formula & system & functional & remark & result \\
\hline
hydroxylated m-HfO2(001) at a bridging OH coverage of 7.6 nm⁻² & surface Hf atom (bonded to 6 O, and to F of the adsorbate; 1.0 Å below the adsorbate-free surface's top heavy atom) beside reacted ClF3 (split into ClF2 (on Hf and O) and F (on Hf)), adsorbate coverage of 0.95 per nm² & PBEsol ΔSCF on r2SCAN+rVV10 geometries & its lab check passed, but had no case like this; other products may be lower; less sure for a transition metal in a compound & core-level Hf 4f7/2 binding-energy shift (relative to the substrate's own line) -0.13 eV \\
hydroxylated (0001) surface of α-Al2O3 with a bridging OH density of 15.3 nm⁻² & Hf atom (in a molecule with no bond to the surface; bonded to 4 N) of intact adsorbed Hf(NEt2)4, adsorbate coverage of 0.73 per nm² & r2SCAN ΔSCF on r2SCAN+rVV10 geometries & not checked against measurements; less sure for a transition metal in a compound & core-level Hf 4f7/2 binding-energy shift (relative to Hf bonded to 4 N in gaseous Hf(NEt2)4) -0.47 eV; initial-state part of the Hf 4f7/2 shift (relative to Hf bonded to 4 N in gaseous Hf(NEt2)4) 0.15 eV; final-state (screening) part of the Hf 4f7/2 shift (relative to Hf bonded to 4 N in gaseous Hf(NEt2)4) -0.62 eV \\
OH-terminated α-cristobalite SiO2(101) bearing 4.9 single Si–OH groups per square nanometer & Hf atom (in C6H17HfN2S; bonded to 2 N and S, and to 2 O of the surface) of the adsorbed product of the step O-Hf(NEtMe)3* + H2S → O-Hf(NEtMe)2(SH)* + HNEtMe (earlier: Hf(NEtMe)4 binds at O-H and loses NEtMe as HNEtMe), adsorbate coverage of 0.61 per nm² & HSE06 ΔSCF on r2SCAN+rVV10 geometries & not checked against measurements; the product may have lower forms; less sure for a transition metal in a compound & core-level Hf 4f7/2 binding-energy shift (relative to Hf bonded to 4 N in gaseous Hf(NEtMe)4) 0.91 eV \\
Ru(0001), with a quarter layer of O in hcp hollows (2×2) & Hf atom (bonded to 4 N, and to O of the surface) of intact adsorbed Hf(NEt2)4, coverage 0.57 per nm² & PBEsol ΔSCF on r2SCAN+rVV10 geometries & not checked against measurements; less sure for a transition metal in a compound & core-level Hf 4f7/2 binding-energy shift (relative to Hf bonded to 4 N in gaseous Hf(NEt2)4, after adding the adsorbate-free surface's work function) 0.50 eV \\